First-principles data

1. HgSnSeTe (space group Ima2): SevenNet-0 (machine-learned potential) arithmetic mean of the Voigt and Reuss shear moduli 5.22 GPa, Hill Young's modulus EH 14.36 GPa, Poisson's ratio from the Hill-averaged bulk and shear moduli 0.376, polycrystalline longitudinal sound velocity 1.898 km s⁻¹, isotropic aggregate VS 0.847 km s⁻¹, Debye characteristic temperature from elastic data 91.55 K
2. Hf3TiCN3 (space group P4mm), -1% biaxial strain in the (110) plane: r2SCAN atomic volume 11.2 Å³ per atom